Calculated properties

## α-quartz SiO2(0001) with a geminal silanol surface concentration of 9.7 × 10¹⁴ cm⁻², C atom (bonded to 3 H and Al; one of 2 alike) of intact adsorbed AlMe2(OiPr), coverage 0.70 per nm²
PBEsol ΔSCF on r²SCAN+rVV10 geometries results
remark: its lab check passed, but had no case like this
carbon 1s ionisation energy referred to the adsorbate-free surface's vacuum level after calibration against a single measured line: 288.63 eV